We ran SevenNet-l3i5 (machine-learned potential) on a (101)-oriented surface of Nb3Si2 [P4/mbm] (film 9.3 angstroms in thickness) and found that its surface energy is 2.56 J/m².
When the (0001) surface of Pt2In3 [P-3m1] (11.1 Å film) is calculated with DFT-LDA (remark: doubtful), the work function is 4.32 eV.
When a (11-20)-oriented surface of TlCrOsO6 [P312] (film 5.1 angstroms in thickness) is calculated with HSE, the electron affinity is 4.21 eV.
When Si5C [Cmc21] is calculated with GGA-PBEsol, the density of states within about 0.4 eV of the Fermi level is 0.105 states/eV per atom.
When a (10-11)-oriented surface of BaCa2P2 [P-3m1] (film 7.2 angstroms in thickness) is calculated with HISS, the electron affinity is 1.37 eV.
When the (100) surface of Hf2Al [I4/mcm] (16.9 Å film) is calculated with r²SCAN+rVV10+SOC, the work function is 3.36 eV.
When a (11-20)-oriented surface of Ba2SrCa [R3m] (film 4.2 angstroms in thickness) is calculated with GGA-PBEsol (remark: doubtful: the cells may differ in a second way, such as a distortion that only some of them made, so their differences needn't come from the stated change), the surface energy is 0.43 J/m².
When SrMg2InGe [I4mm] is calculated with DFT-LDA (remark: doubtful: it includes the strain energy of another functional's geometry), the formation energy is -0.44 eV per atom.
When Bi on the Si site in LaW2Si2C [P4/mmm] (on 1 of 8 sublattice sites) is calculated with DFT-LDA, the density of states within about 0.4 eV of the Fermi level is 0.487 states/eV per atom.
When a (001)-oriented surface of Hf5C4N [I4/m] (film 4.6 angstroms in thickness) is calculated with PET-OMat-S (machine-learned potential), the surface energy is 1.65 J/m².
When the (100) surface of CoPt2Ni4 [C2/m] (8.4 Å film) is calculated with PBEsol+DMFT, the largest lasting moment of a d shell in the paramagnet is 1.667 μB, the largest instantaneous moment of a d shell is 1.930 μB and the mass enhancement of the quasiparticles is 3.642.
We ran r²SCAN on a (001)-oriented surface of Pd6CuGa5 [P2/m] (film 18.4 angstroms in thickness) and found that its mean distance to the nearest neighbour is 2.585 Å, its distance between the film's outermost nuclei is 17.13 Å and its shortest distance between two atoms is 2.536 Å.
We ran HSE12s on the (11-20) surface of CuIrS2 [R-3m] (3.6 Å film) and found that its computed band gap is 0.00 eV.
We ran HSE on a (100)-oriented surface of La2Pd2Sn [P4/mbm] (film 11.7 angstroms in thickness) (remark: doubtful: it includes the strain energy of another functional's geometry) and found that its surface energy is 1.13 J/m².
We ran MACE-MPA-0 (machine-learned potential) on V3Mo [Immm] and found that its formation energy is -0.07 eV per atom.
When thortveitite (Sc2Si2O7) [C2/m] is calculated with DSH, the computed band gap is 8.44 eV.
We ran BLYP on a (100) slab of Fe10Si (~10 Å thick) and found that its density of states within about 0.2 eV of the Fermi level is 0.995 states/eV per atom, its spin polarisation near the Fermi level is -14.05 % and its largest spin moment on one atom is 2.771 μB.
When a (0001) slab of Pt3Ag2 (approx. thickness 12 Å, Ru instead of the outermost Pt) is calculated with r²SCAN, the density of states within about 0.2 eV of the Fermi level is 0.681 states/eV per atom, the spin polarisation near the Fermi level is -41.50 % and the largest spin moment on one atom is 1.649 μB.
When a neutral La vacancy in LaHBr2 [P63/mmc] (32-atom cell) is calculated with TPSSh, the computed widest gap near the Fermi level is 1.990 eV, the computed gap between filled and empty levels is 1.990 eV, the net spin moment of the cell is 1 μB and the largest spin moment on one atom is 0.229 μB.
We ran GGA-PBEsol on MoWO6 [P1] and found that its density is 5.627 g/cm³, its mean distance to the nearest neighbour is 1.789 Å, its lattice constant a is 5.376 Å, its lattice constant b is 5.380 Å, its lattice constant c is 5.398 Å and its mean distance from Mo to its 3 nearest neighbours is 1.782 Å.
When a (11-20)-oriented surface of MnNiF6 [R-3] (film 4.9 angstroms in thickness) is calculated with PBEsol+DMFT, the computed band gap is 2.31 eV.
When a (001)-oriented surface of Co5Pt2 [C2/m] (film 11.4 angstroms in thickness) is calculated with EAM (force field), the surface energy is 2.67 J/m².
We ran HSE on a (110)-oriented surface of Rb2Co2NiS4 [Fmmm] (film 7.3 angstroms in thickness) and found that its net magnetic moment is 0.37 μB per atom.
We ran DFT-LDA on a (010)-oriented surface of Ga6P2As3Sb [Cm] (film 6.0 angstroms in thickness) (remark: doubtful: it includes the strain energy of another functional's geometry) and found that its surface energy is 0.79 J/m².
We ran GGA-PBEsol on Mg3ZrCu4 [R-3m] (remark: without LO-TO splitting) and found that its highest zone-center phonon frequency is 277 cm⁻¹.
We ran HSE on Al on the Pt site in CaPtF6 [R-3] (on 1 of 4 sublattice sites) and found that its computed widest gap near the Fermi level is 4.332 eV, its computed gap between filled and empty levels is 0.000 eV, its net spin moment of the cell is 0.992 μB and its largest spin moment on one atom is 0.174 μB.
We ran r²SCAN on Ca on the La site in LaY2AlO6 [Pmn2_1] (on 1 of 4 sublattice sites) and found that its computed widest gap near the Fermi level is 3.521 eV and its computed gap between filled and empty levels is 0.675 eV.
We ran MACE-MPA-0 (machine-learned potential) on a (100)-oriented surface of ErIr2Si2 [I4/mmm] (film 4.0 angstroms in thickness) and found that its surface energy is 1.84 J/m².
We ran r²SCAN on a neutral Ir-on-Ge antisite defect (4-fold site) in La2Ir4RhGe3 [P-4m2] (30-atom host supercell) and found that its density of states within about 0.4 eV of the Fermi level is 0.592 states/eV per atom.
We ran r²SCAN+SOC on In substituting for Ge (next to 2 Ir and 2 Ni) in La2Ni3IrGe4 [Cmm2] (1 in 12) (remark: doubtful: it includes the strain energy of another functional's geometry) and found that its substitution energy is 0.76 eV.
When a neutral Co vacancy in Sc6RuCo [I4/mmm] (32-atom cell) is calculated with GGA-PBEsol, the density of states within about 0.4 eV of the Fermi level is 1.262 states/eV per atom, the spin polarisation near the Fermi level is 1.75 % and the largest spin moment on one atom is 0.201 μB.
We ran HSE on Cu substituting for Zn in ZnO2 [Pa-3] (1 in 16) (remark: doubtful: it includes the strain energy of another functional's geometry) and found that its substitution energy is 1.82 eV.